First-principles data

GaInSSe (R3m), antimony substitutional on selenium (SbSe), substituted fraction x = 1/7 by PBE+D3(BJ) => ΔE_sub 1.7 eV
TaLaBa₂O₆ (C2/m) by SevenNet-0 (machine-learned potential) => V/N 17 Å^3/atom
Tl3Ga3Se5Te (Cm) by r2SCAN+D3(BJ) => average distance between Ga and its 4 nearest neighbours 2.518 angstrom
ordered WTe₀.₂₅S₁.₇₅, 2D form by DFT-PBE => mixing enthalpy ΔH_mix with respect to WTe₂ and WS₂ in the same 2D structure -1.55 meV per atom